First-principles data

tantalum nitride in P-6m2 (WC-type structure, under a constant hydrostatic pressure of 4 GPa, in tension along [0001], other stresses relaxed, stress and strain counted from the hydrostatic state) was studied in r²SCAN, where its bond distance r_Ta–N (bond with the largest elongation, ε_tensile = 12.5%) equals 2.319 Å and its bond distance r_Ta–N (bond with the largest elongation, ε_tensile = 15%) equals 2.343 Å.